{"formula": "MnFeAl", "sg": "P4/nmm, tetragonal", "xc": "hybrid DFT (HSE06)", "electronic DOS in a window of about ±0.2 eV centered on the Fermi energy [states/eV per atom]": 0.452, "degree of spin polarisation around EF [%]": -51.86, "maximum spin magnetic moment on a single atom [Bohr magnetons]": 4.089}
{"formula": "CsInO2", "sg": "R-3m, rhombohedral", "xc": "DFT (PBEsol)", "min. optical phonon freq. at Γ (imag. as negative) [cm⁻¹]": 57.06, "mean electronic dielectric constant ε∞": 4.672, "direction-averaged n(0)": 2.162, "birefringence n∥ − n⊥ relative to the optic axis": -0.092}
{"formula": "PbCdSnS3", "sg": "P3m1, trigonal", "case": "biaxially strained by -1.5% in the (0001) plane", "xc": "SevenNet-0 (machine-learned potential)", "E(ε) − E(0) [meV per atom]": 2.539, "mean in-plane normal stress in the tension-positive convention [GPa]": -1.109}
{"formula": "InGa2PAs2", "sg": "Cm, monoclinic", "xc": "DFT (LDA)", "electron effective mass m* [m_e]": 0.03}
{"formula": "MgS2", "sg": "Pa-3", "case": "-1% biaxial strain in the (001) plane", "xc": "PET-OMAD-S (machine-learned potential)", "mean atomic volume [Å³ per atom]": 18}
{"formula": "K2Pt3Se4", "sg": "Fmmm, orthorhombic", "xc": "PET-OMat-S (machine-learned potential)", "remark": "without LO-TO splitting", "highest Γ-point phonon frequency [cm⁻¹]": 225}
{"formula": "TlMgYCl6", "sg": "P312, trigonal", "xc": "hybrid DFT (HSE06)", "electron effective mass m* [m_e]": 1.02}
{"formula": "CoCuAl4", "sg": "R-3m, rhombohedral", "case": "keeping the PtCuAl4 lattice", "xc": "hybrid DFT (HSE06)", "calculated band gap [eV]": 0.0}
{"formula": "BiSbSeTe2", "sg": "C2/m, monoclinic", "xc": "HSE06+D3(BJ)", "enthalpy of formation [eV/atom]": -0.3}
{"formula": "O3-LiCoO2", "case": "ε_[1-100] = +3.6%, uniaxial", "xc": "DFT (r2SCAN)", "E(ε) − E(0) [meV per atom]": 11.07, "stress along the uniaxial loading direction (positive for tension) [GPa]": 12.32}
{"formula": "KNa2SbO4", "sg": "I-42m, tetragonal", "case": "keeping the RbNa2SbO4 lattice", "xc": "RS-DDH", "calculated band gap [eV]": 6.2}
{"formula": "Sc2InSe", "sg": "R-3m, rhombohedral", "xc": "DFT (PBEsol)", "min. optical phonon freq. at Γ (imag. as negative) [cm⁻¹]": 100.9}
{"formula": "Bi4SSeTe4", "sg": "Cm, monoclinic", "xc": "rVV10", "enthalpy of formation [eV/atom]": -0.3}
{"formula": "BaPt3Ge2", "sg": "P6/mmm, hexagonal", "xc": "DFT (r2SCAN)", "enthalpy of formation [eV/atom]": -0.7}
{"formula": "Cu2P", "sg": "Fm-3m", "xc": "r²SCAN+SOC", "mean atomic volume [Å³ per atom]": 13}
{"formula": "Cs2SrMg2S4", "sg": "C2/m, monoclinic", "xc": "SevenNet-l3i5 (machine-learned potential)", "remark": "without LO-TO splitting", "highest Γ-point phonon frequency [cm⁻¹]": 371}
{"formula": "HfZrCoNi", "sg": "Amm2, orthorhombic", "case": "biaxially strained by +1% in the (001) plane", "xc": "DFT (r2SCAN)", "mean atomic volume [Å³ per atom]": 16}
{"formula": "Rb3VO4", "sg": "I-42m", "case": "on the lattice of K3VO4", "xc": "DFT (r2SCAN)", "min. optical phonon freq. at Γ (imag. as negative) [cm⁻¹]": -67.42, "mean electronic dielectric constant ε∞": 2.721, "direction-averaged n(0)": 1.649, "birefringence n∥ − n⊥ relative to the optic axis": -0.002}
{"formula": "ZnCd4S2Se3", "sg": "R3m, rhombohedral", "case": "biaxially strained by -1% in the (0001) plane", "xc": "hybrid DFT (HSE06)", "min. optical phonon freq. at Γ (imag. as negative) [cm⁻¹]": 26.76}
{"formula": "HfZr4Ga", "sg": "P4/mmm, tetragonal", "xc": "PET-MAD-S 1.6 (machine-learned potential)", "C44 [GPa]": 54.46, "Poisson's ratio νH in the Hill approximation": 0.391, "longitudinal wave velocity of the polycrystalline aggregate [km s⁻¹]": 3.747, "transverse elastic wave velocity in the polycrystal [km s⁻¹]": 1.589, "elastic Debye temperature θD [K]": 191.6}
{"formula": "CaAg2", "sg": "Imma, orthorhombic", "xc": "r²SCAN+D3(BJ)", "electronic DOS in a window of about ±0.2 eV centered on the Fermi energy [states/eV per atom]": 0.363}
{"formula": "CaAg2Se2", "sg": "P-3m1, trigonal", "xc": "DFT (PBEsol)", "enthalpy of formation [eV/atom]": -0.8}
{"formula": "In3SbS3", "sg": "Cm", "xc": "optB86b-vdW", "electronic DOS in a window of about ±0.2 eV centered on the Fermi energy [states/eV per atom]": 0.045}
{"formula": "AlGa3P3Sb", "sg": "P3m1", "xc": "DFT (r2SCAN)", "remark": "doubtful", "c-axis lattice thermal conductivity at 300 K [W/m·K]": 13.64}